Q: What does HSE06 hybrid DFT give for Zn4S2SeTe in P-4m2?
A: The computed bandgap is 2.00 eV.

Task: estimate the HSE06 hybrid DFT result for Ti6WIr5 in Cmmm.
Answer: computed bandgap 0.00 eV

Task: estimate the PET-OMat-S (machine-learned potential) result for TaNbCo in P4/mbm (1/1 superlattice).
Answer: formation energy -0.20 eV atom⁻¹

Task: estimate the r2SCAN meta-GGA result for HfFeZn4 in F-43m.
Answer: hole conductivity effective mass (directional harmonic mean) 0.377 m_e, G_Hill 81.15 GPa, polycrystalline Young's modulus (Hill) 205.2 GPa, stiffness matrix element C11 260.1 GPa, stiffness matrix element C12 87.72 GPa and stiffness matrix element C44 77.95 GPa

Task: estimate the WC result for ZrTiSi2 in Pmmm.
Answer: volume 16.0 Å³/atom

Task: estimate the DFT-LDA result for RbZnAs in P6_3/mmc.
Answer: largest normal-mode wavenumber at the simulation cell's Brillouin-zone center 248.1 cm-1

Task: estimate the r2SCAN meta-GGA result for RhSnPb in Pba2 (2 + 2 superlattice).
Answer: average distance d_avg from Pb to the 4 nearest atoms 2.878 Å

Task: estimate the PET-OMat-S (machine-learned potential) result for MoRh2Ga in I4/mmm.
Answer: volume 14.5 Å³/atom

Q: What does r2SCAN+rVV10 give for Pb2CdHgS3Se in R3m (1/1 superlattice) (remark: doubtful: it includes the strain energy of another functional's geometry)?
A: The formation energy is -0.56 eV atom⁻¹.

Q: What does rSCAN give for Sc2Ru in P4/mmm?
A: The near-Fermi-level density of states (DOS, window half-width ≈ 0.4 eV) is 0.859 states/eV per atom.

Task: estimate the DFT-LDA result for TiNbIr2SiGe in P3m1 (1/1 superlattice) (remark: doubtful: the cells may differ in a second way, such as a distortion that only some of them made, so their differences needn't come from the stated change).
Answer: formation energy -0.76 eV atom⁻¹

Q: What does HISS give for Ta2Pd5Ir5 in P2/m (1/1 superlattice)?
A: The near-Fermi-level density of states (DOS, window half-width ≈ 0.4 eV) is 0.461 states/eV per atom.

Task: estimate the DFT-LDA result for a free-standing 2D crystal of LuOBr (bilayer, 0° twist, Br atop O).
Answer: CBM depth below vacuum 3.66 eV

Q: What does PET-MAD-S 1.6 (machine-learned potential) give for MgHfNbC in P2/m (1/1 superlattice)?
A: The bulk elastic modulus is 103 GPa.

Task: estimate the B3LYP result for chalcopyrite CuBS2.
Answer: median ħω of optical transitions 7.673 eV

Task: estimate the r2SCAN meta-GGA result for Sr2Cu2AlGaN2 in P2_1/m (2/2 superlattice).
Answer: ρ 5.162 g/cm^3, average nearest-neighbour interatomic distance 2.183 Å, unit-cell parameter a 7.541 Å, unit-cell parameter b 3.770 Å, c 9.664 Å and angle between the a and c axes of the conventional cell 90.07 degrees